crystal & system & functional & remark & result \\
\hline
bare GaN(10-10) & surface Ga atom (bonded to 3 N, and to O of the adsorbate; level with the adsorbate-free surface's top heavy atom) beside intact adsorbed AlMe2(OiPr), coverage 1.01 per nm² & PBEsol ΔSCF on r²SCAN+rVV10 geometries & its lab check passed, but had no case like this; at best metastable, as a reacted form is lower & core-level Ga 2p3/2 binding-energy shift (relative to the substrate's own line) 0.15 eV \\
pristine anatase TiO₂(101) & Ga atom (bonded to 3 C, and to O of the surface) of intact adsorbed GaEt3, adsorbate coverage of 0.86 per nm² & r²SCAN ΔSCF on r²SCAN+rVV10 geometries & not checked against measurements & core-level Ga 2p3/2 binding-energy shift (relative to Ga bonded to 3 C in gaseous GaEt3) -1.51 eV; initial-state part of the Ga 2p3/2 shift (relative to Ga bonded to 3 C in gaseous GaEt3) -0.23 eV; final-state (screening) part of the Ga 2p3/2 shift (relative to Ga bonded to 3 C in gaseous GaEt3) -1.28 eV \\